First-principles data

- tetragonal (P4mm) PbZr0.5Ti0.5O3(001) sandwiched between short-circuited Cr(001) electrodes, 17 cation planes thick, ending in (Zr,Ti)O2, ordered alloy, bcc Cr strained to fit the film, abrupt single-domain model, at the interface that the polarization points away from: r2SCAN+rVV10 (remark: not checked against measurements) areal density of Zr(film)–Cr(electrode) contacts 15.7 per nm², shortest distance from a film zirconium atom to an electrode chromium atom 3.07 Å, mean contact distance between the film's zirconium and the electrode's chromium atoms 3.14 Å